First-principles data

An O atom (bonded to 1 In and 2 Ga; 3.42 Å from the defect) at an O vacancy (charge +2; the missing O was bonded to 2 In and 2 Ga; nearest metals Ga at 2.3 Å, Ga at 2.3 Å, In at 2.4 Å, In at 2.4 Å and In at 3.6 Å) in amorphous In-Ga-O with In:Ga = 2:1 was studied in r2SCAN (remark: such values missed their lab check; a learned potential made the glass), where its quadrupole coupling C_Q of ¹⁷O equals 6.03 MHz and its field-gradient asymmetry η equals 0.27. An O atom (bonded to 2 Ga at 1.80 to 1.86 Å) in amorphous multicomponent oxide with In, Ga and Zn cations in a mole ratio of 2:3:1 (non-defective cell, melt-quench realization 4) was studied in r2SCAN (remark: such values missed their lab check; a learned potential made the glass), where its quadrupole coupling C_Q of ¹⁷O equals -5.17 MHz and its field-gradient asymmetry η equals 0.84. An O atom (bonded to 2 Ga and 1 Zn; 3.09 Å from the defect) at an O vacancy (charge +2; the missing O was bonded to 1 In and 2 Ga; nearest metals In at 1.9 Å, Ga at 2.2 Å, Ga at 2.7 Å, Ga at 3.4 Å and Ga at 3.5 Å) in amorphous multicomponent oxide with In, Ga and Zn cations in a mole ratio of 3:2:1 was studied in HSE06 on r²SCAN geometries (remark: such values missed their lab check; a learned potential made the glass; includes a lasting rearrangement of the glass), where its quadrupole coupling C_Q of ¹⁷O equals 5.30 MHz. Within LAK on r²SCAN geometries, an O atom (bonded to 2 Ga and 1 Zn; 3.34 Å from the defect) at an O vacancy with one H 3.9 Å away (charge +1; as H on metal; the missing O was bonded to 3 Ga; the metals nearest to the vacant site are Ga at 1.8 Å, Ga at 2.1 Å, Ga at 2.4 Å, Ga at 2.9 Å and Ga at 3.2 Å) in amorphous Ga-Zn-O with Ga:Zn = 5:1 (remark: such values missed their lab check; a learned potential made the glass) is found to have a quadrupole coupling C_Q of ¹⁷O of 5.62 MHz. An O atom (bonded to 4 In; 2.52 Å from the defect) at an O vacancy (charge +2; the missing O was bonded to 4 In; nearest metals In at 2.0 Å, In at 2.5 Å, In at 2.9 Å, In at 3.0 Å and Zn at 3.2 Å) in amorphous In-Zn-O with In:Zn = 5:1 was studied in HSE06 on r²SCAN geometries (remark: such values missed their lab check; a learned potential made the glass; includes a lasting rearrangement of the glass), where its quadrupole coupling C_Q of ¹⁷O equals 2.10 MHz. Within HSE06 on r²SCAN geometries, an O atom (bonded to 1 In and 3 Ga; to 1 In and 2 Ga without the defect; 2.57 Å from the defect) at interstitial H (charge -1; as H on metal; nearest metals Ga at 1.5 Å, Ga at 2.3 Å, Ga at 2.9 Å, Ga at 3.3 Å and In at 3.4 Å) in amorphous In-Ga-O with In:Ga = 1:5 (remark: such values missed their lab check; a learned potential made the glass; usually not the lowest form at this charge) is found to have a quadrupole coupling C_Q of ¹⁷O of 4.62 MHz. An O atom (bonded to 2 In and 1 Zn at 1.98 to 2.09 Å) in amorphous In-Ga-Zn oxide (In:Ga:Zn = 2:1:3) (defect-free, quenched sample 5) was studied in HSE06 on r²SCAN geometries (remark: such values missed their lab check; a learned potential made the glass), where its quadrupole coupling C_Q of ¹⁷O equals 5.26 MHz. Within LAK on r²SCAN geometries, an O atom (bonded to 1 In, 1 Ga and 1 Zn; 3.50 Å from the defect) at an O vacancy with one H 3.5 Å away (charge -1; as H on metal; the missing O was bonded to 1 In and 2 Ga; the metals nearest to the vacant site are In at 1.5 Å, Ga at 1.7 Å, In at 2.6 Å, Ga at 2.9 Å and Ga at 3.2 Å) in amorphous multicomponent oxide with In, Ga and Zn cations in a mole ratio of 1:2:1 (remark: such values missed their lab check; a learned potential made the glass; metals trap two of the electrons, and in HSE06 such forms are almost never as stable as charge +1) is found to have a quadrupole coupling C_Q of ¹⁷O of 2.61 MHz. Within r2SCAN, an O atom (bonded to 3 In; 2.92 Å from the defect) at an O vacancy holding one H (charge +1; as H on metal; the missing O was bonded to 3 Ga; nearest metals Ga at 1.7 Å, Ga at 1.9 Å, Ga at 2.2 Å, In at 3.2 Å and Ga at 3.7 Å) in amorphous In-Ga-O with In:Ga = 1:2 (remark: such values missed their lab check; a learned potential made the glass; includes a lasting rearrangement of the glass) is found to have a quadrupole coupling C_Q of ¹⁷O of 5.55 MHz and a field-gradient asymmetry η of 0.72. Within HSE06 on r²SCAN geometries, an O atom (bonded to 4 In; 2.75 Å from the defect) at interstitial H (charge -1; as H on metal; nearest metals In at 1.9 Å, In at 2.0 Å, In at 2.2 Å, In at 3.0 Å and Zn at 3.3 Å) in amorphous In-Zn-O with In:Zn = 2:1 (remark: such values missed their lab check; a learned potential made the glass; usually not the lowest form at this charge; includes a lasting rearrangement of the glass) is found to have a quadrupole coupling C_Q of ¹⁷O of 1.92 MHz. Within r2SCAN, an O atom (bonded to 2 Ga and 1 Zn; 2.67 Å from the defect) at an O vacancy (charge 0; the missing O was bonded to 1 Ga and 3 Zn; nearest metals Zn at 1.5 Å, Zn at 1.6 Å, Zn at 1.9 Å, Ga at 1.9 Å and Zn at 3.7 Å) in amorphous Ga-Zn oxide (Ga:Zn = 1:1) (remark: such values missed their lab check; a learned potential made the glass) is found to have a quadrupole coupling C_Q of ¹⁷O of 4.91 MHz and a field-gradient asymmetry η of 0.22. An O atom (bonded to 2 Ga and 1 Zn; 3.41 Å from the defect) at interstitial H (charge -1; as a hydroxyl; nearest metals Zn at 2.3 Å, Ga at 2.5 Å, Ga at 3.1 Å, Zn at 3.4 Å and Ga at 3.4 Å) in amorphous Ga-Zn-O with Ga:Zn = 2:1 was studied in LAK on r²SCAN geometries (remark: such values missed their lab check; a learned potential made the glass; metals trap two of the electrons), where its quadrupole coupling C_Q of ¹⁷O equals 4.02 MHz.